At the r²SCAN+rVV10 on r²SCAN geometries level, cleavage through a sheet of W on Co sites in the (111) plane of CoSi2 (space group Fm-3m) (fluorite-type structure, 2.05 W per nm² or 1 per 4 primitive cells of the plane, neutral cell, cut between atomic planes 1.53 Å apart, with Si outermost on both sides) (remark: not checked against measurements) shows a segregation energy per W atom from the bulk to the relaxed fracture surface (negative for an embrittler) of -0.89 eV, a relaxed (W_sep − W_sep,pure)/W_sep,pure of -7.6 % and a Griffith work of fracture after relaxation (both fracture surfaces together) of 3.55 J/m².